orthorhombic hafnium monosilicide (101) (Pnma, orthorhombic), outer planes as cut: Hf/Si/Si/Si at depths of 0.0/0.1/0.4/1.2 Å, axes: 6.9 × 3.8 × 5.2 Å; RPBE//rev-vdW-DF2 (remark: not checked against measurements); surface energy γ (at mid-range chemical potentials) 1.59 J/m²
gas-phase dissociation AlH(OiPr) → AlH + OiPr; B2GP-PLYP-D3(BJ)//ωB97X-D3(BJ) (remark: not checked against measurements); bond strength (BDE, 0 K) 3.58 eV
Ge-doped t-Hf0.5Zr0.5O2 (P42/nmc, 6.25% Ge on cation sites), on a (001) polar-phase template at 0% epitaxial strain, in its own energetically favored orientation, one Hf15Zr15Ge2O64 quasirandom configuration; r2SCAN+rVV10 (remark: the tetragonal cell is distorted, and is tetragonal only on average); effective CN of O 3.0; mean bond distance of O to its bonded neighbours 2.092 angstrom
W(110) (clean surface), reaction HfCp(NMe2)3 → C11H22HfN3* + H* (by C-H scission; HfCp(NMe2)3 = (cyclopentadienyl)tris(dimethylamido)hafnium) at a full inhibitor layer of CF3COOH (bound by CF3COOH → C2OF3* + O* + ½ H2; 3.4 per nm²), less one molecule per cell,, surface cell area 1.48 nm²; r2SCAN+rVV10 (remark: not checked against measurements; a product has no bond to the surface, and might desorb); adsorbed-product state energy with respect to the isolated reactants -1.84 eV
amorphous InGaZnO4 of low density (5.53 g/cm³), O atom (neighbours Ga at 1.89 Å (which has 5 O), Zn at 1.94 Å (4 O), Zn at 1.95 Å (4 O); 2.92 Å from the defect) at interstitial H (charge -1; as H on metal; nearest metals Zn at 1.6 Å, Zn at 1.7 Å, In at 2.3 Å, Ga at 3.3 Å and Zn at 3.5 Å); LAK on r2SCAN geometries (remark: such values missed their lab check; a learned potential made the glass; usually not the lowest form at this charge; the sign means little, as η is near 1); ¹⁷O C_Q -4.68 MHz; electric-field-gradient (EFG) asymmetry η 0.92
4H-SiC (P63mc), In on C's site, 4H polytype, hexagonal (h) C site, charge -1, no free-carrier scattering, 1e20 defects/cm³, averaged over directions; HSE06 (partly with r2SCAN force constants) + T-matrix and Boltzmann transport (remark: the same calculation in r2SCAN missed its lab check on dopants that give free carriers; the defect's scattering is probably a little low; from a small supercell, whose images affect the defect strongly); LTC at room temperature with the defect modelled solely by changes in interatomic force constants 247 W/m·K
wurtzite AlN co-doped with Mg (16.7% of cation sites) and Hf (16.7% of cation sites), (0001) film, in-plane biaxial strain -3%, a single quasi-random Al32Mg8Hf8N48 configuration; DFT (PBEsol) (remark: not checked against measurements); static k value perpendicular to the c-axis at fixed strain 9.32; c-axis static dielectric constant, strain-clamped 11.31
N_O in amorphous Ga-Zn oxide (Ga:Zn = 1:1), charge 0, with N bonded to Ga at 1.89 Å, Zn at 1.96 Å, Zn at 2.05 Å, Zn at 2.24 Å; DFT (r2SCAN) (remark: a learned potential made the glass); Bader charge on that N atom -1.23 e
glassy Al2O3, one N2 molecule, at the bottleneck of one simulation cell, centered 1.65 Å from the nearest atom of the unperturbed glass, shortest guest–host contact N···Al 1.89 Å; transition-state theory on r2SCAN+rVV10 (remark: not checked against measurements; a learned potential made the glass; bonds of the glass change; for the intact gas, which may also react with the glass; the gas only turns or shifts at the saddle; the gas is partly an ion, which semilocal DFT favours; a lower path may be missing; uncertain by an order of magnitude or more; a real film may be far more permeable); log10(P in mol/m/s/Pa) for the given cell, dilute-gas regime, 25 °C -108.9; log10(P in mol/m/s/Pa) for the given cell, dilute-gas regime, 200 °C -74.6; log10(P in mol/m/s/Pa) for the given cell, dilute-gas regime, 400 °C -57.2
Si in place of Zr at the 180° domain wall on (100) in polar orthorhombic (Pca21) ZrO2, with the tetragonal pattern reversed and the polar layers in register, charge 0, defect at (0, 0, 0) of the non-polar parent's cell, one defect per 51 Å² of wall, wall moving with oxygen crossing the cation plane; HSE06 on r2SCAN+rVV10 geometries (remark: not checked against measurements); domain-wall propagation barrier in the absence of the defect, at equal wall area 0.079 eV
amorphous Si3N4 with 4.3 NH2 and 4.3 NH per 100 Å² of surface, reaction [C6H4N3]* + Ru(tmm)(CO)3 → [C6H4N3]Ru(tmm)(CO)2* + CO (Ru(tmm)(CO)3 = tricarbonyl(trimethylenemethane)ruthenium) at a full inhibitor layer of benzotriazole (bound by benzotriazole + NH2* → C6H4N3* + NH3; 3.4 per nm²), less one molecule per cell,, surface cell area 1.16 nm²; HSE06-D3(BJ)//r2SCAN+rVV10 (remark: not checked against measurements; its edge-sharing tetrahedra may be unusually reactive; one patch of a glass that a learned potential made; the slab has a lower form); adsorbed-product state energy with respect to the isolated reactants 0.61 eV; reaction energy from the separated reactants to the separated products 0.62 eV
gas-phase dissociative ionization e⁻ + PH2(tBu) → PH(tBu)⁺ (rearranged) + H + 2 e⁻; r2SCAN-D4//ωB97X-D3(BJ) (remark: not checked against measurements); E_th (thermochemical, 0 K) 9.92 eV
SiCl3CH2CHCH2* → CH2CHCH2* + SiCl3* on Si-terminated PtSi(011) (b < a < c); RPBE//rev-vdW-DF2 (remark: not checked against measurements); reaction energy with each species adsorbed separately -0.29 eV
gaseous SiCl2(AsH3), name: (arsine)dichlorosilicon; ωB97M-V without VV10//ωB97X-D3(BJ); total dipole moment 4.08 D
CsCl-type ruthenium monoaluminide, iridium replacing ruthenium (IrRu); DFT (r2SCAN) (remark: not checked against measurements); principal value of the isotropic elastic dipole tensor, P (positive = expansive) 0.1 eV
interstitial H near the interface of Al2O3 on As-terminated In0.5Ga0.5As(001), 1.6 Å into the In0.5Ga0.5As from interface 2, the lower As-terminated (001) face of In0.5Ga0.5As against Al2O3, bonded to 1 As at charge +1, bonded to 1 As at charge -1, Fermi level at the VBM of In0.5Ga0.5As, against H2 molecules; DFT (r2SCAN) (remark: one site in one model; not checked against measurements); ΔE_f, charge state +1 -0.02 eV; ΔE_f, charge state 0 0.36 eV
dissociative electron attachment to gas-phase WCl5(C2H4) producing WCl5⁻ and C2H4; PBE0-D3(BJ)//ωB97X-D3(BJ) (remark: not checked against measurements); E_th (thermochemical, 0 K) -2.94 eV
zinc-blende gallium(III) arsenide, oxygen at an interstitial site (O_i), charge 0, C1 symmetry, local vibrational mode: the highest of 2, an asymmetric As-O-Ga stretch; RPBE at r2SCAN's lattice; harmonic vibrational frequency (64-site supercell, single k-point) 768 cm⁻¹
polar orthorhombic (Pca21) HfO2 with Cd on 9.38% of the cation sites and compensating vacancies on 4.69% of the O sites, stress-free, one quasi-random Hf29Cd3O61 cell, single domain, axis 1 the long one and 3 along the polarization as counted from fluorite; DFT (PBEsol) (remark: not checked against measurements); stiffness coefficient C44 72 GPa; stiffness coefficient C55 64 GPa; stiffness coefficient C66 94 GPa
gas-phase dissociation ZnMe2(NHMe2)⁺ → ZnMe2⁺ + HNMe2; ωB97M-V//ωB97X-D3(BJ) (remark: not checked against measurements); dissociation energy at 0 K 1.83 eV
noncentrosymmetric orthorhombic Pca2₁ polymorph of ZrO2, -3% biaxially strained (111) film, homogeneous polarization reversal, O ions traversing the metal planes, Pbcm path; DFT (PBEsol) (remark: the same calculation in r2SCAN+rVV10 missed its lab check; real films switch at far lower fields); intrinsic E_c from the steepest slope of the path (forward) 12.4 MV/cm; backward-switching intrinsic E_c, from the steepest gradient of the energy–polarization path 12.4 MV/cm
splitting of chemisorbed CHNH2 into adsorbed CHNH and a hydrogen adatom on Si-terminated CoSi2(111); optB88-vdW//rev-vdW-DF2 (remark: not checked against measurements); reaction energy with each species adsorbed separately -0.30 eV
cubic rhodium aluminide (Pm-3m, cubic), free-standing (111) nanofilm (thickness 1.8 nm), 21-layer slab, Al-terminated on both sides; DFT (r2SCAN) (remark: this method missed its lab check on elements' work functions); electron work function 4.69 eV
gas-phase reaction ZrMe(OMe)3 → Zr(OMe)3 + Me; a collision-limit estimate on ωB97M-V//PBE0-D3(BJ) (remark: not checked against measurements); log10 of the upper-bound first-order rate constant (s⁻¹) in the high-pressure limit at 200 °C -14.5; log10 of the upper-bound first-order rate constant (s⁻¹) in the high-pressure limit at 300 °C -8.7; log10 of the upper-bound first-order rate constant (s⁻¹) in the high-pressure limit at 400 °C -4.6
*CO2 → *CO + *O over Rh(111); RPBE//rev-vdW-DF2 (remark: the reactant is unbound in this method, so this means little); barrier height from the adsorbed reactant to the transition state 0.98 eV
Sb-doped 3C-SiC (F-43m) with 6.25% of the Si sites substituted (3.0×10²¹ cm⁻³), non-SOC calculation, ordered array of neutral impurities, host at its undoped r2SCAN lattice constants; DFT (r2SCAN) (remark: not checked against measurements); calculated host bandgap before doping 1.720 eV
hydroxylated α-quartz SiO2(0001) (9.7 geminal silanols/nm²), etch step (*O)2SiF2 + Cl2(g) → (*O)SiClF2 + *OCl (Cl2 breaking the Si-O back bond), cell area 1.44 nm²; r2SCAN+rVV10 (remark: charges from the smooth valence density); q_Bader(TS) summed over the atoms from the gas -0.42 e
aqueous cleavage of the Hf-O bond of Hf(OH)3-OTi(OH)3 (a cluster model of doped or mixed HfO2) by OH⁻, 3 additional explicit water molecules, 1 M etchant, hydrolysis; LC-ωPBE-D3(BJ)/SMD//B3LYP-D4 (remark: this method missed its lab check; includes the metal's uptake of water; the metal may hold too few waters; forms with a further bridge, which can be much lower, were left out); complexation free energy at 25 °C (reactant complex minus separated reactants) -88.8 kJ/mol; relative Gibbs free energy of the Hf–O cleavage TS at 25 °C (separated reactants = 0) -19.7 kJ/mol; Gibbs free energy of the product complex relative to the separated reactants at 25 °C -56.0 kJ/mol
Ti(CH3)2* + H* → Ti(CH3)* + CH4* on Al-terminated Al3Ti(110); optB88-vdW//rev-vdW-DF2 (remark: this method puts whole depositions too far uphill); reaction energy with each species adsorbed separately 0.14 eV
restructured amorphous Ta2O5 surface bearing OH groups following uptake of 0.8 HF per nm², removal of one surface atom as H2O(g), 1.27 nm² supercell; HSE06//r2SCAN+rVV10 (remark: not checked against measurements; an upper bound; one patch of a glass that a learned potential made); E_rem, lowest value among the sites found, any ligands sourced from the surface 0.91 eV
vacuum-separated HfO2 (110) slab containing 2 cation planes and constructed from the tetragonal structure (space group P42/nmc), top and bottom surfaces each with 2 H2O added per 26 Å², Miller indices of the 3.6 × 3.6 × 5.2 Å cell; r2SCAN+rVV10 (remark: not checked against measurements); surface stress f along the 5.04 Å cell axis (f > 0 for tension) -0.69 N/m; τ_⊥ (surface stress normal to the 5.04 Å cell edge, tension positive) -0.83 N/m; surface shear stress magnitude along the 5.04 Å cell vector 0.01 N/m
CH3 adsorbed on Al-terminated θ-CuAl2(001) precovered with 2.2 acac per nm², 1.83 nm² cell, acac: acetylacetonate; rev-vdW-DF2 (remark: the surface itself rearranges; the layer rearranges into a higher form than its reference, and a lower one may exist; the layer has a lower arrangement that the search missed); q_Bader(ads) -0.71 e; adsorption-induced work function shift Δφ -0.17 eV; highest adsorbate normal-mode frequency (harmonic approximation) 3009 cm⁻¹